[RPBE at r2SCAN's lattice] α-Al2O3, nearest-neighbor C_{Al}–Cl_{O} pair, q = 0, point group C1: mean separation of the defect's carbon atom from 2 neighbouring oxygen atoms = 1.411 Å